First-principles data

HfRuPtSi2 (space group I-4m2), neutral Pt-on-Ru antisite, 45-atom cell, from the pure elements by PBEsol => defect formation energy 0.10 eV
Sr2MgZn4Si3 (space group P-4m2), neutral N interstitial, 30-atom cell, from the pure elements by PBEsol => defect formation energy -0.06 eV
Sn3Nb4 (space group I4/mmm), neutral vacant Sn site (Va_Sn) (14-fold site), 35-atom cell, Nb-rich by r2SCAN (remark: doubtful) => defect formation energy 1.85 eV
Ru2Pt5AgAl7 (space group Cm), neutral Pt vacancy (site 5 of 5), 45-atom cell, from the pure elements by PBEsol => defect formation energy 1.80 eV
Al3Ga3N4As2 (space group P3m1), neutral vacant As site (Va_As) (next to 3 Al and 1 Ga), 36-atom cell, from the pure elements by SCAN+rVV10 (remark: doubtful: it includes the strain energy of another functional's geometry) => defect formation energy -0.70 eV
Sr3VSi2O8 (space group P-3m1), neutral Si vacancy, 42-atom cell, from the pure elements by r2SCAN+D3(BJ)-ATM => defect formation energy 5.47 eV
PdLi2Br6 (space group P-31m), neutral Br on the Li site (Br_Li), 27-atom cell, from the pure elements by HSE06+D3(BJ) (remark: doubtful: it includes the strain energy of another functional's geometry) => defect formation energy 6.43 eV
Fe12B5Si (space group Immm), neutral B on the Fe site (B_Fe) (3-fold site), 36-atom cell, from the pure elements by SevenNet-l3i5 (machine-learned potential) => defect formation energy 1.38 eV
Ga3Pt4Ba2Sb (space group C222), neutral Ga on the Ba site (Ga_Ba), 30-atom cell, from the pure elements by r2SCAN => defect formation energy 3.41 eV
Mo3W (space group Pm-3n), neutral vacant Mo site (Va_Mo), 32-atom cell, W-rich by PBEsol => defect formation energy 3.74 eV
GaIn5Sb6 (space group P1), neutral vacant Sb site (Va_Sb) (site 3 of 3), 36-atom cell, from the pure elements by r2SCAN+SOC (remark: doubtful: it includes the strain energy of another functional's geometry) => defect formation energy 2.67 eV
YRuSi (space group P4/nmm), neutral Si vacancy, 24-atom cell, from the pure elements by SCAN+rVV10 (remark: doubtful: it includes the strain energy of another functional's geometry) => defect formation energy 4.53 eV
NbTaTi2C2 (space group P3m1), neutral vacant C site (Va_C) (next to 3 Nb and 3 Ta), 48-atom cell, from the pure elements by PET-OMAD-S (machine-learned potential) => defect formation energy 2.57 eV
Zn2Pt9Hf (space group P4/mmm), neutral Hf on the Zn site (Hf_Zn), 24-atom cell, from the pure elements by r2SCAN => defect formation energy -3.16 eV
Hg7Se3Te4 (space group Cm), neutral vacant Hg site (Va_Hg) (site 4 of 7), 42-atom cell, from the pure elements by N12 (remark: doubtful: it includes the strain energy of another functional's geometry) => defect formation energy 1.53 eV
In2AgAu8 (space group Immm), neutral vacant Au site (Va_Au) (12-fold site), 33-atom cell, from the pure elements by PBEsol => defect formation energy 0.52 eV